First-principles data

Q: What does r²SCAN give for monoclinic RbScSnO4 (rubidium scandium tin oxide) (Pm)?
A: The formation energy from the elements is -2.51 eV/atom.